According to r2SCAN meta-GGA, hexagonal MgNbN2 (space group P6_3/mmc, no. 194) has a ρ of 5.69 g/cm^3, an energy of cohesion of 5.55 eV per atom and a DOS at EF of 0.327 per eV per atom.

At the DFT (PBEsol) level, tetragonal NdZrSb (space group I4/mmm, no. 139) shows a ρ of 7.64 g/cm^3, a decomposition energy ΔEd (compound minus competing phases) of -38 meV atom⁻¹ and a DOS at EF of 1.03 per eV per atom.